First-principles data

With RPBE on r2SCAN geometries, we obtain for an P atom occupying an Nb site in amorphous Ni60Nb40 (mean value over the sites sampled) (remark: not checked against measurements; a learned potential made the glass; some hops differ from the host atom's; only 1 site gave a value; sites were chosen for an easy hop of the host's atom) a binding energy to a neighbouring Nb vacancy (positive if they attract) of 0.06 eV.
With RPBE on r2SCAN geometries, we obtain for an Ag atom occupying an Nb site in amorphous NbN (mean value over the sites sampled) (remark: not checked against measurements; a learned potential made the glass; only 2 sites gave a value; sites were chosen for an easy hop of the host's atom) a binding energy to a neighbouring Nb vacancy (positive if they attract) of 0.23 eV.
Calculations on an Na atom occupying an Nb site in amorphous Ni60Nb40 (mean value over the sites sampled) with PBEsol on r2SCAN geometries (remark: not checked against measurements; a learned potential made the glass; only 1 site gave a value; sites were chosen for an easy hop of the host's atom) yield a binding energy to a neighbouring Nb vacancy (positive if they attract) of -0.07 eV and a barrier to hop into a neighbouring Nb vacancy of 0.24 eV.